Simulation summary

r²SCAN gives Ru4IrSi5 [R-3m, #166] a B_0 of 277 GPa.

GGA-PBEsol predicts that SmYGe2 [Pmn21, #31] has a B_0 of 86 GPa.

r2SCAN+U predicts that LiCrGeO4 [P4122, #91] has a B_0 of 169 GPa.

r2SCAN+rVV10 gives LiVSi2N4 [P63/mmc, #194] a B_0 of 187 GPa.

r²SCAN predicts that HfCu4Ag [F-43m] has a B_0 of 159 GPa.

r2SCAN+rVV10 gives Mg2ScSbN4 [C2/c] a B_0 of 179 GPa.

r2SCAN+rVV10 predicts that Ag2MgSnS4 [I-4, #82] has a B_0 of 60 GPa.

r²SCAN predicts that α-NaFeO2-type SrHfN2 [R-3m, #166] has a B_0 of 168 GPa.

r²SCAN predicts that VCoAs [Pnma, #62] has a B_0 of 172 GPa.

r²SCAN predicts that Ti2Co3Ni3 [P63/mmc, #194] has a B_0 of 198 GPa.

r²SCAN gives LiGe2N3 [Cmc21] a B_0 of 136 GPa.

r²SCAN predicts that Sr2Gd5As3Te4 [I4/mmm] has a B_0 of 54 GPa.